First-principles data

monoclinic Na3BiCr2S6 (C2/m) by r2SCAN meta-GGA → hole effective mass at 7° from the normal to the bc plane 2.0 m_e, hole mass 7° off the c-axis 3.9 m_e, b-axis hole effective mass 4.5 m_e